First-principles data

With HSE06, we obtain for substitutional F on the O site neighboring the H interstitial in HfO2 (space group #29) (charge -1, spin 1/2, on the O site with 3 Hf at a mean 2.10 Å, about C1 symmetry, nucleus: O with 4 Hf at 2.10 to 2.24 Å, 3.93 Å from the atom with the most spin) (remark: this charge is never the stable one; the electron may be partly the host's own) a principal ¹⁷O hyperfine value (smallest in size) of -8.68 MHz, a principal ¹⁷O hyperfine value (middle in size) of -8.78 MHz, a principal ¹⁷O hyperfine value (largest in size) of -19.7 MHz and a core-polarization part of the isotropic ¹⁷O hyperfine coupling of 2.10 MHz.

With HSE06, we obtain for Os on Zn's site in wurtzite ZnO (space group P63mc) (charge +1, spin 3/2, about Cs symmetry, nucleus: O with 3 Zn at 1.95 to 2.07 Å and 1 Os at 1.96 Å, 1.96 Å from the atom with the most spin, mean of 2 alike) (remark: the ground state is unsure) a principal ¹⁷O hyperfine value (smallest in size) of -2.74 MHz, a principal ¹⁷O hyperfine value (middle in size) of -11.5 MHz, a principal ¹⁷O hyperfine value (largest in size) of -17.1 MHz and a core-polarization part of the isotropic ¹⁷O hyperfine coupling of 6.78 MHz.

With HSE06, we obtain for Hf on Mg's site in MgO (space group Fm-3m) (charge 0, spin 1, about C2h symmetry, nucleus: O with 6 Mg at 2.07 to 2.11 Å, 4.74 Å from the atom with the most spin, mean of 4 alike) a principal ¹⁷O hyperfine value (smallest in size) of -4.06 MHz, a principal ¹⁷O hyperfine value (middle in size) of -4.07 MHz, a principal ¹⁷O hyperfine value (largest in size) of -4.49 MHz and a core-polarization part of the isotropic ¹⁷O hyperfine coupling of -0.04 MHz.

With HSE06, we obtain for substitutional C on the Al site neighboring substitutional Mg on the Al site in α-Al2O3 (charge +2, spin 1, about C1 symmetry, nucleus: O with 3 Al at 1.79 to 1.87 Å, 2.55 Å from the atom with the most spin) a principal ¹⁷O hyperfine value (smallest in size) of -1.99 MHz, a principal ¹⁷O hyperfine value (middle in size) of -3.93 MHz, a principal ¹⁷O hyperfine value (largest in size) of -15.8 MHz and a core-polarization part of the isotropic ¹⁷O hyperfine coupling of 4.07 MHz.

With HSE06, we obtain for substitutional La on the Zr site neighboring substitutional La on the Zr site in HfZrO4 (space group #7) (polar orthorhombic phase, Hf and Zr in alternate (001) planes, charge -1, spin 1/2, about C1 symmetry, nucleus: O with 1 O at 2.06 Å, 1 Hf at 2.08 Å, 1 Zr at 2.12 Å and 1 La at 2.30 Å, with the most spin) (remark: this charge is never the stable one) a principal ¹⁷O hyperfine value (smallest in size) of 24.1 MHz, a principal ¹⁷O hyperfine value (middle in size) of 24.9 MHz, a principal ¹⁷O hyperfine value (largest in size) of -234 MHz and a core-polarization part of the isotropic ¹⁷O hyperfine coupling of 74.1 MHz.

With HSE06, we obtain for the O vacancy neighboring the O vacancy in ZrSiO4 (space group #141) (charge -1, spin 1/2, about C2 symmetry, nucleus: O with 1 Si at 1.62 Å and 2 Zr at 2.12 to 2.32 Å, 2.32 Å from the atom with the most spin, mean of 2 alike) (remark: this charge is never the stable one) a principal ¹⁷O hyperfine value (smallest in size) of -0.08 MHz, a principal ¹⁷O hyperfine value (middle in size) of -0.39 MHz, a principal ¹⁷O hyperfine value (largest in size) of -4.40 MHz and a core-polarization part of the isotropic ¹⁷O hyperfine coupling of 0.52 MHz.

Calculations on substitutional Al on the Ti site neighboring substitutional Ga on the Ti site in rutile (TiO2) (charge -1, spin 1/2, about C1 symmetry, nucleus: O with 1 Al at 1.96 Å, 1 Ga at 2.06 Å and 1 Ti at 2.19 Å, with the most spin) with HSE06 (remark: this charge is never the stable one) yield a principal ¹⁷O hyperfine value (smallest in size) of 77.3 MHz, a principal ¹⁷O hyperfine value (middle in size) of 79.2 MHz, a principal ¹⁷O hyperfine value (largest in size) of -318 MHz and a core-polarization part of the isotropic ¹⁷O hyperfine coupling of 113 MHz.

With HSE06, we obtain for substitutional P on the O site in cubic In2O3 (charge +2, spin 1/2, about C1 symmetry, nucleus: O with 4 In at 2.13 to 2.24 Å, 3.55 Å from the atom with the most spin) (remark: this charge is never the stable one) a principal ¹⁷O hyperfine value (smallest in size) of -5.90 MHz, a principal ¹⁷O hyperfine value (middle in size) of -5.98 MHz, a principal ¹⁷O hyperfine value (largest in size) of -21.1 MHz and a core-polarization part of the isotropic ¹⁷O hyperfine coupling of 4.18 MHz.

With HSE06, we obtain for substitutional Ru on the Zr site in baddeleyite (ZrO2) (charge -1, spin 1/2, about C1 symmetry, nucleus: O with 3 Zr at 2.09 to 2.15 Å, 2.72 Å from the atom with the most spin) a principal ¹⁷O hyperfine value (smallest in size) of -16.7 MHz, a principal ¹⁷O hyperfine value (middle in size) of -16.8 MHz, a principal ¹⁷O hyperfine value (largest in size) of -33.9 MHz and a core-polarization part of the isotropic ¹⁷O hyperfine coupling of 4.28 MHz.

Calculations on substitutional Mo on the Ge site in tetragonal GeO2 (charge +1, spin 1/2, about D2h symmetry, nucleus: O with 3 Ge at 1.88 to 1.92 Å, 3.45 Å from the atom with the most spin, mean of 4 alike) with HSE06 yield a principal ¹⁷O hyperfine value (smallest in size) of -3.23 MHz, a principal ¹⁷O hyperfine value (middle in size) of -3.64 MHz, a principal ¹⁷O hyperfine value (largest in size) of -6.33 MHz and a core-polarization part of the isotropic ¹⁷O hyperfine coupling of 0.64 MHz.

With HSE06, we obtain for Hf on Y's site next to interstitial O in cubic Y2O3 (space group Ia-3) (charge 0, spin 1/2, on the Y site with 6 O at a mean 2.28 Å, about C1 symmetry, nucleus: O with 1 Hf at 2.14 Å and 3 Y at 2.22 to 2.34 Å, 2.51 Å from the atom with the most spin) (remark: this charge is never the stable one) a principal ¹⁷O hyperfine value (smallest in size) of -0.12 MHz, a principal ¹⁷O hyperfine value (middle in size) of -0.36 MHz, a principal ¹⁷O hyperfine value (largest in size) of -10.3 MHz and a core-polarization part of the isotropic ¹⁷O hyperfine coupling of 2.49 MHz.

With HSE06, we obtain for substitutional Mn on the Ti site in tetragonal SrTiO3 (space group #140) (charge -1, spin 2, about C1 symmetry, nucleus: O with 1 Mn at 1.92 Å, 1 Ti at 1.96 Å and 4 Sr at 2.70 to 2.79 Å, 1.92 Å from the atom with the most spin) (remark: some of the distortion may be the host's own) a principal ¹⁷O hyperfine value (smallest in size) of -1.27 MHz, a principal ¹⁷O hyperfine value (middle in size) of -1.60 MHz, a principal ¹⁷O hyperfine value (largest in size) of 3.48 MHz and a core-polarization part of the isotropic ¹⁷O hyperfine coupling of 0.16 MHz.

With HSE06, we obtain for Zr on La's site in hexagonal La2O3 (space group P-3m1) (charge 0, spin 1/2, about Cs symmetry, nucleus: O with 1 Zr at 2.15 Å and 3 La at 2.32 to 2.37 Å, 2.15 Å from the atom with the most spin) (remark: this charge is never the stable one) a principal ¹⁷O hyperfine value (smallest in size) of -0.34 MHz, a principal ¹⁷O hyperfine value (middle in size) of -0.50 MHz, a principal ¹⁷O hyperfine value (largest in size) of -18.5 MHz and a core-polarization part of the isotropic ¹⁷O hyperfine coupling of 4.52 MHz.

Calculations on Rh on Ga's site in β-Ga2O3 (space group C2/m) (charge +2, spin 1, on the Ga site with 6 O at a mean 2.00 Å, about Cs symmetry, nucleus: O with 1 Rh at 1.91 Å and 2 Ga at 1.91 Å, 1.91 Å from the atom with the most spin) with HSE06 yield a principal ¹⁷O hyperfine value (smallest in size) of -1.09 MHz, a principal ¹⁷O hyperfine value (middle in size) of 5.47 MHz, a principal ¹⁷O hyperfine value (largest in size) of -37.3 MHz and a core-polarization part of the isotropic ¹⁷O hyperfine coupling of 13.5 MHz.

Calculations on the Ir interstitial in alpha-quartz SiO2 (space group #154) (charge +2, spin 1/2, about C1 symmetry, nucleus: O with 2 Si at 1.68 to 1.69 Å and 1 Ir at 2.07 Å, 2.07 Å from the atom with the most spin) with HSE06 yield a principal ¹⁷O hyperfine value (smallest in size) of -2.47 MHz, a principal ¹⁷O hyperfine value (middle in size) of -2.88 MHz, a principal ¹⁷O hyperfine value (largest in size) of -6.84 MHz and a core-polarization part of the isotropic ¹⁷O hyperfine coupling of 0.30 MHz.

Calculations on substitutional Fe on the Hf site in hafnon (HfSiO4) (charge -2, spin 2, about D2d symmetry, nucleus: O with 1 Si at 1.60 Å, 1 Hf at 2.15 Å and 1 Fe at 2.16 Å, 2.16 Å from the atom with the most spin, mean of 4 alike) with HSE06 yield a principal ¹⁷O hyperfine value (smallest in size) of -9.21 MHz, a principal ¹⁷O hyperfine value (middle in size) of -9.55 MHz, a principal ¹⁷O hyperfine value (largest in size) of -13.8 MHz and a core-polarization part of the isotropic ¹⁷O hyperfine coupling of 0.44 MHz.